HSE06 on r²SCAN+rVV10 geometries run on substrate-free film of 6 cation layers cut parallel to (0001) from a wurtzite-type AlN crystal (P63mc), 2×2 supercell, 2 Cl⁻ adsorbed on the positive surface and as many H⁺ on the negative surface per 33 Å² cell (remark: not checked against measurements; sensitive to the arrangement of H; the k-mesh can miss a band edge) finished: bulk-based EA of the positively polarized surface = 1.14 eV, electron affinity (EA) based on the bulk conduction band edge, on the face with negative polarisation charge = 2.24 eV
r²SCAN+rVV10 run on isolated slab with 8 metal-atom layers built from bulk P21/c HfO2 in the (-101) orientation, 2 H2O adsorbed on each surface per 35 Å² cell (remark: not checked against measurements; sensitive to the arrangement of H; the k-mesh can miss a band edge) finished: χ (bulk CBM, two-surface average) = 2.00 eV
HSE06 on r²SCAN+rVV10 geometries run on self-standing TiO2(010) film of 4 cationic layers derived from the bulk brookite structure, hkl relative to a 9.2 Å × 5.4 Å × 5.1 Å cell, unpassivated (remark: not checked against measurements; the k-mesh can miss a band edge) finished: χ (bulk CBM, two-surface average) = 4.22 eV
one-shot HSE06 on r²SCAN+rVV10 orbitals and geometries run on vacuum-separated Hf0.5Zr0.5O2 (100) slab containing 6 cation planes and constructed from the antipolar orthorhombic structure (space group Pbca), planes indexed in a 10.0 × 5.2 × 5.1 Å lattice, alternating hafnium and zirconium planes, 2 F replacing oxygen at each of 1 site(s) per 27 Å² per face (remark: not checked against measurements; the k-mesh can miss a band edge) finished: χ (bulk CBM, two-surface average) = 4.07 eV
r²SCAN+rVV10 run on a free-standing (101) film of 3 cation layers cut from tetragonal (P42/nmc) ZrO2, indexed on a 3.6 × 3.6 × 5.2 Å cell, bare (remark: not checked against measurements; the k-mesh can miss a band edge) finished: χ (bulk CBM, two-surface average) = 3.01 eV
HSE06 on r²SCAN+rVV10 geometries run on substrate-free film with 6 layers of cations cut parallel to (-201) from a theta-phase Al2O3 crystal (C2/m), hkl relative to a 11.8 Å × 2.9 Å × 5.6 Å cell, unpassivated (remark: not checked against measurements; the k-mesh can miss a band edge) finished: χ (bulk CBM, two-surface average) = 2.44 eV